According to r²SCAN+rVV10, a surface Ir atom (bonded to 9 Ir, and to O of the adsorbate; 0.1 Å above the adsorbate-free surface's top heavy atom) beside intact adsorbed SiMe3(OMe) on bare Ir(111) (coverage 0.98 per nm²) has a shortest Ir–Ir bond length of 2.71 angstrom, a longest Ir–Ir bond length of 2.73 angstrom and a length of the Ir-O bond to the adsorbed species of 2.38 angstrom.